{"compound": "ordered Hf₀.₅Zr₀.₅O₂", "space_group": "Pc", "system": "F_{O}–Mg_{Hf} pair, polar orthorhombic phase, Hf and Zr in alternate (001) planes, charge 0, spin 1/2, on the O site with 1 Hf and 2 Zr at a mean 2.11 Å, about C1 symmetry", "method": "PBEsol on HSE06 geometries", "remark": "this charge is never the stable one", "combined contribution of all fluorine atoms to the net spin magnetisation [electrons]": 0.00, "combined contribution of all hafnium atoms to the net spin magnetisation [electrons]": -0.01, "combined contribution of all magnesium atoms to the net spin magnetisation [electrons]": 0.00, "combined contribution of all oxygen atoms to the net spin magnetisation [electrons]": 1.03, "combined contribution of all zirconium atoms to the net spin magnetisation [electrons]": -0.02}
{"compound": "A-lanthanum oxide", "system": "F_{O}–Si_{La} pair, charge +1, spin 1/2, on the O site with 6 La at a mean 2.73 Å, about C1 symmetry", "method": "r2SCAN on HSE06 geometries", "remark": "this charge is never the stable one; the cell is far too small for this state", "combined contribution of all fluorine atoms to the net spin magnetisation [electrons]": 0.00, "combined contribution of all lanthanum atoms to the net spin magnetisation [electrons]": 0.57, "combined contribution of all oxygen atoms to the net spin magnetisation [electrons]": 0.42, "combined contribution of all silicon atoms to the net spin magnetisation [electrons]": 0.00}
{"compound": "ferroelectric orthorhombic hafnium oxide", "system": "F_{O}–Zr_{Hf} pair, charge 0, spin 1/2, on the O site with 3 Hf at a mean 2.10 Å, about C1 symmetry", "method": "HSE06 hybrid DFT", "remark": "the electron may be partly the host's own", "combined contribution of all fluorine atoms to the net spin magnetisation [electrons]": 0.02, "combined contribution of all hafnium atoms to the net spin magnetisation [electrons]": 0.19, "combined contribution of all oxygen atoms to the net spin magnetisation [electrons]": 0.28, "combined contribution of all zirconium atoms to the net spin magnetisation [electrons]": 0.51}